First-principles data

Crystal & Symmetry & System & Method & Remark & Mean distance to the closest neighbouring atom [Å] & Extent of the slab's atomic coordinates along the surface normal [Å] & Closest atom–atom distance [Å] \\
\hline
Cs₂BaCd₂Te₄ (cesium barium cadmium telluride) & C2/m, No. 12 & (010) surface, t_film = 9.4 Å & r2SCAN & - & 3.055 & 7.513 & 2.646 \\
Pd5Ni4 & Immm & (010) surface, 8.0 Å film & r2SCAN & - & 2.535 & 6.802 & 2.482 \\
B1 C3 K2 N3(010) surface & Fdd2, No. 43 & t_film = 10.0 Å & HSE06 & - & 1.572 & 8.956 & 1.168 \\
intermetallic La₃Cu₂Zn(110) surface & P4/mmm, No. 123 & t_film = 10.3 Å & r2SCAN & - & 2.960 & 8.024 & 2.910 \\
YTaN₂ (yttrium tantalum nitride) & Pnma, No. 62 & (010) surface, t_film = 8.0 Å & r2SCAN & - & 2.109 & 6.538 & 1.984 \\
Au3In & Pmmn & (001) surface, 20.5 Å film & r2SCAN & - & 2.885 & 18.71 & 2.831 \\
Cl1 Fe1 O2 Sr1(100) surface & C2/m, No. 12 & t_film = 9.5 Å & HSE06 & not the ground state & 2.179 & 8.918 & 1.720 \\
intermetallic Sc₄HfAl₂(101̄1) surface & R3̄m, No. 166 & t_film = 4.1 Å & r2SCAN & - & 2.786 & 3.277 & 2.738 \\
Pb3 Se1 Te2(010) surface & C2/c, No. 15 & t_film = 13.4 Å & r2SCAN & - & 2.981 & 11.86 & 2.879 \\
YCoGe2 & Cmcm & (100) surface, 6.1 Å film & r2SCAN & - & 2.447 & 4.487 & 2.272 \\
YBiO₄ (yttrium bismuth oxide) & P2/c, No. 13 & (001) surface, t_film = 5.4 Å & r2SCAN & - & 2.047 & 4.743 & 1.995 \\
intermetallic AuCu(110) surface & I4₁/amd, No. 141 & t_film = 12.0 Å & r2SCAN & - & 2.638 & 10.63 & 2.554 \\
intermetallic FePt₂Au(112̄0) surface & R3̄m, No. 166 & t_film = 4.1 Å & r2SCAN & - & 2.593 & 2.885 & 2.339 \\
intermetallic MnFe₂Ni₃(100) surface & P4/nmm, No. 129 & t_film = 5.2 Å & PBEsol & - & 2.447 & 3.962 & 2.428 \\
intermetallic TiV₂Mo(110) surface & Fm3̄m, No. 225 & t_film = 4.3 Å & r2SCAN & - & 2.463 & 2.635 & 2.432 \\
Ca3Cu4Si2 & C2/m & (010) surface, 4.0 Å film & r2SCAN & - & 2.473 & 2.589 & 2.326 \\